formula	symmetry	system	theory	remark	result
cubic sodium bismuthide(110)	-	thickness t = 5.4 Å	MS2	doubtful: it includes the strain energy of another functional's geometry	surface energy per unit area 0.34 J m⁻²
trigonal GeS4SbScSeSn	P3m1	-	rVV10	-	direction-averaged hole mass mh (harmonic mean) 0.748 m_0; mixing energy relative to ScSnGeSbSe5 and ScSnGeSbS5 in the P3m1 structure 25.87 meV atom⁻¹
rhombohedral MoW3(0001)	R-3m	thickness t = 4.6 Å	DFT (PBE)	doubtful	density of states within about 0.2 eV of the Fermi energy 0.667 states/eV per atom
monoclinic C5Mo6(110)	C2/m	thickness t = 13.3 Å	DFT (PBE)	-	nearest-neighbor distance averaged over all atoms 2.047 Å; vertical distance between the film's topmost and bottommost nuclei 12.06 Å; shortest interatomic distance 1.959 Å